Computed values

[r²SCAN on r²SCAN+rVV10 geometries] clean (111) surface of iridium, surface Ir atom (bonded to 9 Ir, and to Cl and Al of the adsorbate; 0.1 Å above the adsorbate-free surface's top heavy atom) beside the adsorbed product of the step AlCl3 → AlCl2* + Cl*, surface coverage 0.98 nm⁻² (remark: the product may have lower forms): Q_Bader of Ir (ground state) = 0.05 e, QTAIM charge of Ir in the presence of the core hole, including the hole's charge = -0.10 e